Simulation summary

CuPd2Ga (#225) / MACE-MPA-0 (machine-learned potential) / formation energy: -0.48 eV per atom
CaBa4Te5 (#139), (110)-plane biaxial strain: +1.6% / HSE / calculated band-gap energy: 2.28 eV
RbCs2AsF6 (#225) / r²SCAN / formation energy: -2.67 eV per atom
Ta2W2Al (I4/mmm) / HSE (remark: without LO-TO splitting) / highest optical phonon frequency at Γ: 318 cm⁻¹